Computed values

According to r²SCAN, PdLi2NaCl6 in No. 1 has an electron mass (at 22° from [11−1]) of 3.9 m_e and an electron mass (at 18° from [1−1−1]) of 5.5 m_e.

At the r²SCAN level, Mo4TiHf in No. 216 shows a colour CIELAB (L*) of 84, a colour CIELAB (a*) of -1, a colour CIELAB (b*) of 3 and a colour CIELAB (C*) of 3.

According to r2SCAN+rVV10, C28H32Br2CuN8O2 in No. 2 has an elastic constant (C44) of 6.5 GPa, an elastic constant (C55) of 4.7 GPa, an elastic constant (C66) of 4.4 GPa, an elastic constant (C14) of 2.2 GPa, an elastic constant (C15) of 0.6 GPa and an elastic constant (C16) of 1.1 GPa.

According to r²SCAN, AuNiCa3 in No. 12 has an absorption of a small sphere in water (400 to 700 nm) of 38 μm²/μm³ and an absorption of a small sphere in water (700 to 1350 nm) of 6.4 μm²/μm³.